First-principles data

formula	system	functional	remark	result
otherwise H-covered Ge(001)-2×1	reaction PCl3(g) → PCl2* + Cl* (dissociative adsorption) at the two atoms of one dimer (bare Ge and bare Ge), 2.56 nm² cell	RPBE//r2SCAN+rVV10	r2SCAN+rVV10 missed its lab check on barriers; a higher saddle may lie on the way	activation barrier (from the adsorbed state) 0.38 eV; transition-state energy (relative to the separated reactants) 0.45 eV; reverse barrier 1.62 eV; overall barrier (largest rise from any state to a later one) 0.45 eV
GaN(0001), with NH2 on three in four of the top Ga atoms and NH3 on the rest	etch step *Ga + *NH2 + HI(g) → *Ga-I + NH3(g) (HI turning NH2 into NH3), 1.05 nm² cell	HSE06-D3(BJ)//r2SCAN+rVV10	not checked against measurements; a higher saddle may lie on the way; the polar slab has an unscreened field; the saddle covers only a later part of the step; the saddle may be that of another motion	activation barrier (from the start of the path) 1.13 eV; transition-state energy (relative to the separated reactants) -0.19 eV